Simulation summary

r2SCAN gives TaHf₇C₆N₂ (Cm, monoclinic) an a-axis length of 5.622 angstrom, a unit-cell edge length b of 3.246 angstrom and a cell length c of 21.28 angstrom.